compound	symmetry	theory	calculated smallest direct gap [eV]
CaMg<sub>2</sub>Bi<sub>2</sub>	#164	GW (G0W0@PBE)	1.079
Mg<sub>3</sub>SSe<sub>2</sub>	#156	HSE06@PBE	3.492